Simulation summary

DD-PBE0 on HSE06 geometries run on rutile TiO2 [P42/mnm], Mn on Ti's site, charge +1, spin 2, about C1 symmetry, nucleus: Ti with 6 O at 1.91 to 2.07 Å, 2.92 Å from the atom with the most spin, mean of 2 alike (remark: not checked against measurements; a lower, rearranged state exists) finished: ⁴⁷Ti QCC = -21.8 MHz